{"compound": "FeCo4Ni", "space_group": "P3m1", "system": "(11-20) surface, 6.1 Å film", "method": "GGA-PBEsol", "magnetic moment [μB per atom]": 1.74}
{"compound": "SiP2O7", "space_group": "#14", "system": "In_Si, sublattice concentration 1/4", "method": "HSE06 hybrid DFT", "remark": "doubtful: it includes the strain energy of another functional's geometry", "ΔE_sub [eV]": 6.25}
{"compound": "BaAgSbSe3", "space_group": "P21/m", "system": "(010) surface, 12.7 Å film", "method": "optPBE-vdW", "electron affinity (EA) [eV]": 3.56}
{"compound": "ZnRhFeTa", "space_group": "#216", "system": "Nb_Ta, sublattice concentration 1/8", "method": "GGA-PBEsol", "density of states within about 0.4 eV of the Fermi energy [states/eV per atom]": 0.325}
{"compound": "Zn3Pd8P2", "space_group": "#65", "method": "GGA-PBEsol", "lowest Γ-point phonon frequency excluding acoustic modes (imaginary reported as negative) [cm^-1]": 55.48}
{"compound": "SnGeS2Se2", "space_group": "#11", "system": "sheet, 1 monolayer", "method": "HSE06 hybrid DFT", "remark": "doubtful", "electron effective mass [m_0]": 0.35}
{"compound": "Al2Cu4HfSr", "space_group": "#187", "system": "Sr_i^0, 32-atom cell, μi = μi(pure element)", "method": "TM", "remark": "doubtful: it includes the strain energy of another functional's geometry", "defect formation energy [eV]": 2.00}
{"compound": "(11-20)-oriented CuAg3Co2 surface", "space_group": "#156", "system": "4.0 Å thick", "method": "HSE12s", "remark": "doubtful: the cells may be in different spin or electronic states, so their differences needn't come from the stated change", "density of states within about 0.2 eV of the Fermi energy [states/eV per atom]": 0.212, "degree of spin polarisation around EF [%]": -1.41, "max. atomic spin moment ms [μB]": 2.415}
{"compound": "(100)-oriented FeTi4 surface", "space_group": "#87", "system": "7.1 Å thick", "method": "HSE06 hybrid DFT", "remark": "doubtful: it includes the strain energy of another functional's geometry", "surface energy [J/m²]": 2.61}
{"compound": "(110)-oriented ZnZr3N surface", "space_group": "#63", "system": "9.5 Å thick", "method": "CHGNet 0.3.0 (machine-learned potential)", "surface energy [J/m²]": 1.22}
{"compound": "(0001)-oriented GaP surface", "space_group": "#166", "system": "6.4 Å thick", "method": "PBEsol+D3", "remark": "doubtful: it includes the strain energy of another functional's geometry", "surface energy [J/m²]": 1.38, "experiment": "GaP (F-43m): surface energy = 1.5 J/m² (single crystal, (110) face, indentation bend fracture)"}
{"compound": "HfSnGe2O8", "space_group": "Imm2", "method": "MACE-MPA-0 (machine-learned potential)", "ΔEf [eV/atom]": -2.20}